r2SCAN gives a (100) slab of Cs1 F7 Sb2 (C2/c, No. 15) (top layer a half layer of F, then SbF) a γ<sub>surf</sub> of 0.24 J/m2.

r2SCAN gives the (10-10) surface of BaNb4O11 (P6322) (ending in half a plane of Nb2O2 over 2 O and 2 O) a γ<sub>surf</sub> of 0.73 J/m2.

r2SCAN predicts that a (100) slab of tantalum dioxide (P2<sub>1</sub>/c, No. 14) (top layer O, then Ta) has a γ<sub>surf</sub> of 1.41 J/m2.

r2SCAN predicts that a (110) slab of L12 YPt<sub>3</sub> (Pm-3m, No. 221) (top layer a half layer of Pt, then YPt) has a γ<sub>surf</sub> of 1.88 J/m2.

r2SCAN gives a (110) slab of Si2 Th3 (P4/mbm, No. 127) (top layer a half layer of Th, then Th) a γ<sub>surf</sub> of 1.54 J/m2.

r2SCAN gives a (102) slab of In2 Sc1 Zr1 (P4/mmm, No. 123) (top layer In2 Sc1 Zr1, then In2 Sc1 Zr1) a γ<sub>surf</sub> of 1.21 J/m2.

r2SCAN gives a (110) slab of chalcopyrite CuBS<sub>2</sub> (top layer S, then CuB) a γ<sub>surf</sub> of 0.36 J/m2.

r²SCAN+U predicts that a (001) slab of Ba2 O4 V1 (P2<sub>1</sub>/c, No. 14) (top layer Ba, then O) (remark: The ionisation energy lies outside the usual range, so it may be wrong) has a γ<sub>surf</sub> of 0.59 J/m2.

r2SCAN gives a (010) slab of Ag1 Se2 Y1 (P2<sub>1</sub>2<sub>1</sub>2<sub>1</sub>, No. 19) (top layer Se, then Se and YAg) a γ<sub>surf</sub> of 0.56 J/m2.

r2SCAN predicts that the (001) surface of farringtonite Mg3(PO4)2 (P21/c) (ending in half a plane of Mg over O) has a γ<sub>surf</sub> of 0.96 J/m2.

r2SCAN predicts that a (100) slab of sigma-phase Nb<sub>2</sub>Al (top layer Al, then 2 Nb) has a γ<sub>surf</sub> of 2.35 J/m2.

r²SCAN+U predicts that the (31-1) surface of Sr2V3O8 (C2/m) (ending in O over O and V) has a γ<sub>surf</sub> of 0.51 J/m2.

r2SCAN predicts that a (101) slab of Au1 Ca2 (Pnma, No. 62) (top layer CaAu, then Ca) has a γ<sub>surf</sub> of 0.67 J/m2.

r2SCAN predicts that a (100) slab of Cu3 O1 Ti3 (Fd-3m, No. 227) (top layer a half layer of Cu<sub>2</sub>O<sub>2</sub>, then 2 Cu) has a γ<sub>surf</sub> of 2.07 J/m2.

r2SCAN predicts that a (100) slab of tricobalt boride (Pnma, No. 62) (top layer Co, then B) has a γ<sub>surf</sub> of 2.81 J/m2.

r2SCAN predicts that a (010) slab of Na2 O3 Zn2 (P2<sub>1</sub>/c, No. 14) (top layer Na, then Zn) has a γ<sub>surf</sub> of 0.94 J/m2.

r²SCAN+rVV10 predicts that the (100) surface of BaAu2Sb2 (P21/m) (ending in Sb over BaAuSb) has a γ<sub>surf</sub> of 0.69 J/m2.

r2SCAN predicts that a (111) slab of Au2 Ti1 Zn1 (Fm-3m, No. 225) (top layer a half layer of Zn, then Au) has a γ<sub>surf</sub> of 1.28 J/m2.

r2SCAN gives a (100) slab of Pd2 Sc1 Zn2 (C2/m, No. 12) (top layer a half layer of Sc, then Pd) a γ<sub>surf</sub> of 1.42 J/m2.

r2SCAN gives a (010) slab of Ag1 Ba2 Si3 (Fddd, No. 70) (top layer a half layer of Ba, then AgSi<sub>2</sub>) a γ<sub>surf</sub> of 0.97 J/m2.

r2SCAN gives the (0001) surface of MnFe3 (P63/mmc) (ending in MnFe3 over MnFe3) a γ<sub>surf</sub> of 2.04 J/m2.

r2SCAN predicts that the (100) surface of ZrGe2O6 (C2/c) (ending in O over Ge, O and O) has a γ<sub>surf</sub> of 0.68 J/m2.

r2SCAN gives a (10-1) slab of Cu1 F6 Ge1 (P-1, No. 2) (top layer F, then 2 F) a γ<sub>surf</sub> of 0.36 J/m2.

r2SCAN predicts that a (001) slab of cupromolybdite (Cu<sub>3</sub>Mo<sub>2</sub>O<sub>9</sub>) (top layer O, then O and Mo) has a γ<sub>surf</sub> of 0.36 J/m2.

r2SCAN gives a (011) slab of Ba6 Bi2 O18 Te3 (Immm, No. 71) (top layer Ba, then O and 2 O) a γ<sub>surf</sub> of 0.81 J/m2.

r²SCAN+rVV10 predicts that a (100) slab of rubidium calcium bromide (Pnma, No. 62) (top layer 2 Br, then Rb) has a γ<sub>surf</sub> of 0.34 J/m2.

r2SCAN predicts that a (100) slab of CsCl-type iron monosilicide (top layer a half layer of Si, then Fe) has a γ<sub>surf</sub> of 2.51 J/m2.

r²SCAN+rVV10 predicts that a (101) slab of Ba2 F2 Te1 (I4/mmm, No. 139) (top layer Ba, then F) has a γ<sub>surf</sub> of 0.69 J/m2.

r²SCAN+U predicts that the (001) surface of Sc2V4O9 (P2/c) (ending in V over 3 O and Sc) has a γ<sub>surf</sub> of 1.61 J/m2.

r2SCAN gives a (101) slab of Ge1 S3 Sc4 (I4/mmm, No. 139) (top layer a half layer of ScS, then ScS and ScGe) a γ<sub>surf</sub> of 1.04 J/m2.

r2SCAN gives a (011) slab of As1 Ge1 P1 Zn1 (I2<sub>1</sub>2<sub>1</sub>2<sub>1</sub>, No. 24) (top layer a half layer of As, then Zn) a γ<sub>surf</sub> of 0.91 J/m2.

r2SCAN predicts that a (100) slab of STO (P4mm, No. 99) (top layer a half layer of TiO<sub>2</sub>, then SrO) has a γ<sub>surf</sub> of 1.37 J/m2.